Crystal  System  Functional  Remark  Ead (negative values indicate attraction to the surface) [eV]
HfBr4(ads) on dehydrated amorphous SiO2, 1.4 free OH per 100 Å², strained Si exposed  intact molecule, surface coverage 0.69 nm^-2  HSE06-D3//r2SCAN+rVV10  the same calculation in r2SCAN+rVV10 missed its lab check; one small patch, and a learned potential made the glass; the surface is metastable, as it has a lower form; at best metastable, as a reacted form is lower in r2SCAN+rVV10  -1.42